DFT results

r²SCAN run on GeGa4Se7 (Pc), neutral V_{Se} center (site 6 of 7), simulation box of 48 atoms finished: computed largest gap near EF = 1.433 eV, computed energy gap between occupied and unoccupied states = 1.433 eV